Calculated properties

1. HfNiIrGa (space group I-4m2), 193Ir Mössbauer spectrum: r²SCAN quadrupole splitting (QS) at the Ir site -1.87 mm/s, Ir-site Vzz -12.1 ×10²¹ V/m², iridium electric field gradient (EFG) asymmetry parameter 0.00
2. gamma′-TaCo3, neutral Ta vacancy defect (Vac_Ta), Ta-rich growth conditions: r²SCAN (remark: ends as Co on Ta's site, 4.4 Å from a vacancy of Co) Δμ_tot 5 μB
3. Ni5Pt2Sb (space group Fmmm): r²SCAN Curie temperature 205 K, mean-field ordering temperature 266 K, paramagnetic Curie temperature θp 260 K, spin wave stiffness D 435 meV Å², magnetic exchange stiffness (Aex) 4.8 pJ/m
4. NaFeAuI5 (space group C2/c): r2SCAN+SOC orbital moment of Fe with magnetisation in the [1 0 0.70] direction 0.115 μB